Crystal & System & Functional & Mean Ir–O(hydroxido) bond length [angstrom] & Mean bond length ⟨Ir–O_w⟩ [angstrom] & Average number of hydrogen bonds donated to outer-sphere water molecules & ⟨n_HB⟩ accepted from outer-shell waters \\
\hline
aqueous [Ir(OH)4(H2O)2]⁻ & octahedral, singlet & B3LYP-D4/C-PCM with 12 explicit outer waters & 2.060 & 2.120 & 7 & 8.7 \\